DFT results

compound & space group & theory & remark & ΔH$_{mix}$ relative to LaCoSi (P4/nmm) and LuCoSi (P4/nmm) [meV atom⁻¹] \\
\hline
LaLuCo$_2$Si$_2$ & Imma & r²SCAN & doubtful: the cell and its end members may not have kept one structure & 30.64 \\